Formula	Symmetry	System	Functional	Remark	Result
GeSi7	P-43m	neutral Si vacancy (next to 1 Ge and 3 Si), 32-atom cell, Ge-rich	DFT-PBE	-	defect formation enthalpy ΔHf 3.47 eV
WMo	Cmmm	(100) surface, 4.7 Å film	DFT-PBEsol	-	mean nearest-neighbour distance 2.642 Å; slab thickness d between the centres of the outermost atoms 2.961 Å; shortest interatomic contact 2.627 Å
In2AsSb (11-20)	#156	6.8 Å thin film	DFT-PBE	-	mean nearest-neighbour distance 2.714 Å; slab thickness d between the centres of the outermost atoms 5.232 Å; shortest interatomic contact 2.642 Å
Pt4SSe7	-	neutral platinum monovacancy (site 3 of 3) in a sheet, supercell of 24 atoms	DFT-PBE	-	distance between the outermost atomic planes 3.637 Å; mean radial displacement of the defect's first coordination shell (positive outward) -0.095 Å; greatest distance moved by any host atom 0.680 Å
MgGeN2	R3m	(11-20) surface, 8.0 Å film	DFT-PBEsol	-	surface formation energy 1.27 J m⁻²
CuSi2P3	#156	arsenic dopant on a phosphorus site (next to 4 Si), on 1 of 12 sublattice sites	PBE+D3	-	N(E) within ~0.4 eV of EF 0.369 states/eV per atom
CaAl2Si2	#164	gallium dopant on a silicon site, 25% Ga substitution	DFT-PBEsol	doubtful	average distance from the dopant site to its 4 nearest neighbors 2.607 Å
TeSe (110)	#123	14.3 Å thin film	PW91	doubtful	N(E) within ~0.2 eV of EF 0.670 states/eV per atom
ZrSn2Se5S	-	sheet	DFT-PBEsol	-	electron effective mass 0.48 m₀
vanadium tetrafluoride	#14	nanosheet, 1L nanosheet	r²SCAN+D3(BJ)	-	net spin moment 0.20 Bohr magnetons per atom
rhenium nitride tetrachloride	#79	-	HSE06@PBE	-	calculated ε(lowest unoccupied) − ε(highest occupied) 2.041 eV
AlBPN	#24	-	DFT-PBE	doubtful: it includes the strain energy of another functional's geometry	ΔEf -0.42 eV/atom